DFT results

tetragonal Pb₂ZrNbO₆ [P4/mmm], uniaxial [110] strain of -1.5% by LAK => N(E) within ~0.2 eV of E_F 0.337 states/eV per atom
MoReTe4 [P-6m2], at 4 GPa by LDA => N(E) within ~0.2 eV of E_F 0.573 states/eV per atom